HSE06 run on (111)-oriented cubic Sc2Ni6B surface [Fm-3m], t_film = 8.6 Å finished: calculated E_g = 0.00 eV
LDA run on monoclinic PbCdBr2I2 [C2/m] finished: calculated E_g = 2.19 eV
r2SCAN+D3(BJ) run on Sn3Pt2S10 [C2/m], sheet, 2 layers finished: calculated E_g = 1.73 eV
HSE06+D3(BJ) run on tetragonal Ti2SiAsTe2 [P-4m2] finished: calculated E_g = 0.00 eV
r2SCAN run on Pt2PdTe3Se3 [P31m] finished: calculated E_g = 0.00 eV
HSEsol run on (010)-oriented orthorhombic WMo2Ge6 surface [Immm], t_film = 4.1 Å finished: calculated E_g = 0.00 eV
HSE06 run on (010)-oriented orthorhombic CuGeNO surface [Pmc2_1], t_film = 6.7 Å finished: calculated E_g = 2.24 eV
r2SCAN+D4 run on (110)-oriented tetragonal In2SbTe surface [P4/mmm], t_film = 12.2 Å finished: calculated E_g = 0.00 eV
PBEsol run on (0001)-oriented rhombohedral Mg4NiCu2 surface [R-3m], t_film = 14.0 Å finished: calculated E_g = 0.00 eV
HSE06 run on (010)-oriented monoclinic MgSnZn2O4 surface [Cm], t_film = 8.4 Å (remark: doubtful: the cells may differ in a second way, such as a distortion that only some of them made, so their differences needn't come from the stated change) finished: calculated E_g = 1.91 eV
HSE06 run on MgIn6Sn2 [P-3m1], (10-10) surface, 9.0 Å film finished: calculated E_g = 0.00 eV
HSE06 run on trigonal Zn3S2Se [P31m] finished: calculated E_g = 2.88 eV
rVV10 run on monoclinic ZrSn3S7Se [Pm], two-dimensional crystal, number of layers: 1 finished: calculated E_g = 0.23 eV
LDA run on (110)-oriented orthorhombic CaScHf2N4 surface [Imma], t_film = 11.4 Å finished: calculated E_g = 0.00 eV
HSE06 run on (110)-oriented monoclinic In8Sn3 surface [C2/m], t_film = 13.0 Å finished: calculated E_g = 0.00 eV
LDA run on LaNi2Ga [P63/mmc], (10-10) surface, 14.4 Å film finished: calculated E_g = 0.00 eV